{"formula": "Mn4La3BaO12", "sg": "Im-3m, No. 229", "xc": "r²SCAN+U", "ε2 at 3 eV excluding the intraband (Drude) term": 0.60, "ε2 at 5 eV excluding the intraband (Drude) term": 3.4}
{"formula": "Ga4CuIrSc2", "sg": "Amm2, No. 38", "xc": "r²SCAN", "ε2 at 3 eV excluding the intraband (Drude) term": 16, "ε2 at 5 eV excluding the intraband (Drude) term": 9.6}
{"formula": "In3Zn11", "sg": "Immm, No. 71", "xc": "r²SCAN", "ε2 at 3 eV excluding the intraband (Drude) term": 5.6, "ε2 at 5 eV excluding the intraband (Drude) term": 1.1}
{"formula": "Zn2In2Sn", "sg": "P2/m", "xc": "r²SCAN", "ε2 at 0.5 eV excluding the intraband (Drude) term": 95, "ε2 at 0.75 eV excluding the intraband (Drude) term": 68, "ε2 at 1 eV excluding the intraband (Drude) term": 67, "ε2 at 1.25 eV excluding the intraband (Drude) term": 56, "ε2 at 1.5 eV excluding the intraband (Drude) term": 38, "ε2 at 2 eV excluding the intraband (Drude) term": 19}
{"formula": "LaNi4ZnGa2", "sg": "R-3m", "xc": "r²SCAN", "ε2 at 3 eV excluding the intraband (Drude) term": 8.3, "ε2 at 5 eV excluding the intraband (Drude) term": 6.5}
{"formula": "LaRuRhB2", "sg": "F222", "xc": "r²SCAN", "ε2 at 0.5 eV excluding the intraband (Drude) term": 30, "ε2 at 0.75 eV excluding the intraband (Drude) term": 23, "ε2 at 1 eV excluding the intraband (Drude) term": 19, "ε2 at 1.25 eV excluding the intraband (Drude) term": 13, "ε2 at 1.5 eV excluding the intraband (Drude) term": 13, "ε2 at 2 eV excluding the intraband (Drude) term": 17}
{"formula": "Rh2BaAs2", "sg": "C2/c, No. 15", "xc": "r²SCAN", "ε2 at 3 eV excluding the intraband (Drude) term": 9.1, "ε2 at 5 eV excluding the intraband (Drude) term": 6.4}
{"formula": "Ca2Pt4AuGe3", "sg": "P-4m2", "xc": "r²SCAN", "ε2 at 3 eV excluding the intraband (Drude) term": 8.6, "ε2 at 5 eV excluding the intraband (Drude) term": 6.0}
{"formula": "Cu3Mg2P", "sg": "P63/mmc, No. 194", "xc": "r²SCAN", "ε2 at 0.5 eV excluding the intraband (Drude) term": 46, "ε2 at 0.75 eV excluding the intraband (Drude) term": 44, "ε2 at 1 eV excluding the intraband (Drude) term": 43, "ε2 at 1.25 eV excluding the intraband (Drude) term": 28, "ε2 at 1.5 eV excluding the intraband (Drude) term": 25, "ε2 at 2 eV excluding the intraband (Drude) term": 20}
{"formula": "LaCuP", "sg": "P-6m2", "xc": "r²SCAN", "ε2 at 0.5 eV excluding the intraband (Drude) term": 0.31, "ε2 at 0.75 eV excluding the intraband (Drude) term": 1.9, "ε2 at 1 eV excluding the intraband (Drude) term": 6.4, "ε2 at 1.25 eV excluding the intraband (Drude) term": 11, "ε2 at 1.5 eV excluding the intraband (Drude) term": 15, "ε2 at 2 eV excluding the intraband (Drude) term": 15}
{"formula": "Ga2ZnAgY", "sg": "I-4m2, No. 119", "xc": "r²SCAN", "ε2 at 3 eV excluding the intraband (Drude) term": 12, "ε2 at 5 eV excluding the intraband (Drude) term": 7.6}
{"formula": "BaMg2Ag2Ga2", "sg": "R-3m", "xc": "r²SCAN", "ε2 at 0.5 eV excluding the intraband (Drude) term": 103, "ε2 at 0.75 eV excluding the intraband (Drude) term": 41, "ε2 at 1 eV excluding the intraband (Drude) term": 20, "ε2 at 1.25 eV excluding the intraband (Drude) term": 17, "ε2 at 1.5 eV excluding the intraband (Drude) term": 11, "ε2 at 2 eV excluding the intraband (Drude) term": 7.8}
{"formula": "Sn2Pd4CaBa", "sg": "P-6m2, No. 187", "xc": "r²SCAN", "ε2 at 0.5 eV excluding the intraband (Drude) term": 43, "ε2 at 0.75 eV excluding the intraband (Drude) term": 18, "ε2 at 1 eV excluding the intraband (Drude) term": 16, "ε2 at 1.25 eV excluding the intraband (Drude) term": 10, "ε2 at 1.5 eV excluding the intraband (Drude) term": 6.4, "ε2 at 2 eV excluding the intraband (Drude) term": 6.0}
{"formula": "PtTi2N", "sg": "Cmcm, No. 63", "xc": "r²SCAN", "ε2 at 0.5 eV excluding the intraband (Drude) term": 46, "ε2 at 0.75 eV excluding the intraband (Drude) term": 41, "ε2 at 1 eV excluding the intraband (Drude) term": 33, "ε2 at 1.25 eV excluding the intraband (Drude) term": 31, "ε2 at 1.5 eV excluding the intraband (Drude) term": 35, "ε2 at 2 eV excluding the intraband (Drude) term": 24}
{"formula": "La2NiRhZn4", "sg": "Amm2", "xc": "r²SCAN", "ε2 at 0.5 eV excluding the intraband (Drude) term": 53, "ε2 at 0.75 eV excluding the intraband (Drude) term": 33, "ε2 at 1 eV excluding the intraband (Drude) term": 29, "ε2 at 1.25 eV excluding the intraband (Drude) term": 26, "ε2 at 1.5 eV excluding the intraband (Drude) term": 23, "ε2 at 2 eV excluding the intraband (Drude) term": 19}
{"formula": "GaCoMg2Ba", "sg": "P4/mmm, No. 123", "xc": "r²SCAN", "ε2 at 0.5 eV excluding the intraband (Drude) term": 22, "ε2 at 0.75 eV excluding the intraband (Drude) term": 21, "ε2 at 1 eV excluding the intraband (Drude) term": 13, "ε2 at 1.25 eV excluding the intraband (Drude) term": 15, "ε2 at 1.5 eV excluding the intraband (Drude) term": 15, "ε2 at 2 eV excluding the intraband (Drude) term": 17}
{"formula": "SnZn2Rh4Si", "sg": "P4/mmm, No. 123", "xc": "r²SCAN", "ε2 at 0.5 eV excluding the intraband (Drude) term": 30, "ε2 at 0.75 eV excluding the intraband (Drude) term": 18, "ε2 at 1 eV excluding the intraband (Drude) term": 18, "ε2 at 1.25 eV excluding the intraband (Drude) term": 18, "ε2 at 1.5 eV excluding the intraband (Drude) term": 16, "ε2 at 2 eV excluding the intraband (Drude) term": 15}
{"formula": "Pd4Sr3Si2", "sg": "C2/m, No. 12", "xc": "r²SCAN", "ε2 at 3 eV excluding the intraband (Drude) term": 7.2, "ε2 at 5 eV excluding the intraband (Drude) term": 4.4}
{"formula": "Zn7Cu4La3", "sg": "C2/m, No. 12", "xc": "r²SCAN", "ε2 at 0.5 eV excluding the intraband (Drude) term": 95, "ε2 at 0.75 eV excluding the intraband (Drude) term": 70, "ε2 at 1 eV excluding the intraband (Drude) term": 49, "ε2 at 1.25 eV excluding the intraband (Drude) term": 34, "ε2 at 1.5 eV excluding the intraband (Drude) term": 28, "ε2 at 2 eV excluding the intraband (Drude) term": 19}
{"formula": "ZnAuMgCa", "sg": "F-43m, No. 216", "xc": "r²SCAN", "ε2 at 3 eV excluding the intraband (Drude) term": 2.7, "ε2 at 5 eV excluding the intraband (Drude) term": 5.1}
{"formula": "In2Ag6Mg3", "sg": "C2/m, No. 12", "xc": "r²SCAN", "ε2 at 0.5 eV excluding the intraband (Drude) term": 93, "ε2 at 0.75 eV excluding the intraband (Drude) term": 58, "ε2 at 1 eV excluding the intraband (Drude) term": 28, "ε2 at 1.25 eV excluding the intraband (Drude) term": 17, "ε2 at 1.5 eV excluding the intraband (Drude) term": 16, "ε2 at 2 eV excluding the intraband (Drude) term": 23}
{"formula": "AgPd2Mg5", "sg": "Pbam, No. 55", "xc": "r²SCAN", "ε2 at 0.5 eV excluding the intraband (Drude) term": 120, "ε2 at 0.75 eV excluding the intraband (Drude) term": 42, "ε2 at 1 eV excluding the intraband (Drude) term": 18, "ε2 at 1.25 eV excluding the intraband (Drude) term": 11, "ε2 at 1.5 eV excluding the intraband (Drude) term": 12, "ε2 at 2 eV excluding the intraband (Drude) term": 13}
{"formula": "Zr2VRh", "sg": "P4/mmm", "xc": "r²SCAN", "ε2 at 0.5 eV excluding the intraband (Drude) term": 75, "ε2 at 0.75 eV excluding the intraband (Drude) term": 57, "ε2 at 1 eV excluding the intraband (Drude) term": 34, "ε2 at 1.25 eV excluding the intraband (Drude) term": 30, "ε2 at 1.5 eV excluding the intraband (Drude) term": 30, "ε2 at 2 eV excluding the intraband (Drude) term": 22}
{"formula": "SrPd3P", "sg": "P4/nmm", "xc": "r²SCAN", "ε2 at 0.5 eV excluding the intraband (Drude) term": 29, "ε2 at 0.75 eV excluding the intraband (Drude) term": 24, "ε2 at 1 eV excluding the intraband (Drude) term": 23, "ε2 at 1.25 eV excluding the intraband (Drude) term": 18, "ε2 at 1.5 eV excluding the intraband (Drude) term": 21, "ε2 at 2 eV excluding the intraband (Drude) term": 18}